Computed values

## In<sub>3</sub>GaTeSe<sub>3</sub> in P3m1, trigonal, I replacing Se (I<sub>Se</sub>) (site 1 of 3), sublattice concentration 1/12
PET-OMat-S+D3(BJ) (machine-learned potential) results
energy of substitution: 0.31 eV

## Ca2Ge in Fm-3m
HSE06 results
calculated maximum gap around the Fermi energy: 1.071 eV
calculated occupied-unoccupied gap: 1.071 eV

## BaLiAgGeSe<sub>4</sub> in I-4, tetragonal
rev-vdW-DF2 results
calculated E<sub>g</sub>: 0.61 eV

## ScS (scandium monosulfide), thin (001)-oriented layer, thickness ≈ 8 Å
PBEsol results
density of states within about 0.2 eV of the Fermi energy: 0.467 states/eV per atom

## HfZrGeSiO8 in Pm
PBEsol results
m<sub>e</sub>*: 0.51 m_0

## AlSb (aluminum antimonide) in I-4m2, tetragonal, (100) surface plane, t<sub>film</sub> = 5.5 Å
PBE results
⟨d<sub>NN</sub>⟩: 2.903 Å
film thickness t from the outermost nuclear positions: 3.495 Å
minimum distance between any two atoms: 2.903 Å

## Hf<sub>2</sub>ZrSn<sub>3</sub>N<sub>8</sub> in P1, triclinic, neutral vacancy on the Sn sublattice (V<sub>Sn</sub>) (site 3 of 3), 28-atom host supercell
PBEsol results
maximum local spin moment: 0.582 μB

## TiSSe in P6<sub>3</sub>mc, hexagonal, 2D form, number of layers: 1
PET-MAD-S 1.6 (machine-learned potential) results
remark: doubtful: it includes the strain energy of another functional's geometry
formation energy from the elements: -1.25 eV atom⁻¹

## Ni2GeSi in Pmn21, (010) surface, 5.3 Å film
PBE results
surface energy γ: 1.58 J m-2

## Fe (iron), thin (110)-oriented layer, ≈8 Å thick, Fe → Ni substitution at the outermost Fe sites
WC results
magnetic moment per atom: 1.63 μ_B/atom

## (11-20)-oriented ordered Ca<sub>0.5</sub>Sr<sub>0.5</sub>F<sub>2</sub> surface in R-3m, rhombohedral, t<sub>film</sub> = 4.0 Å
RPBE+D3 results
electron affinity χ: 1.24 eV

## InSn in P6<sub>3</sub>/mmc, hexagonal
revPBE results
remark: doubtful
density of states within about 0.2 eV of the Fermi energy: 0.583 states/eV per atom
⟨v<sub>F</sub>⟩: 10.32 10⁵ m/s